amorphous InGaZnO4, In atom (bonded to 5 O; to 6 O without the defect; 2.73 Å from the defect) at interstitial H (charge +1; as a hydroxyl; nearest metals Ga at 2.5 Å, In at 2.6 Å, In at 2.7 Å, In at 2.9 Å and Ga at 2.9 Å)
functional: DFT-r2SCAN
remark: such values missed their lab check, which had only other elements; a learned potential made the glass; includes a lasting rearrangement of the glass
quadrupole coupling C_Q of ¹¹⁵In: 113 MHz
field-gradient asymmetry η: 0.33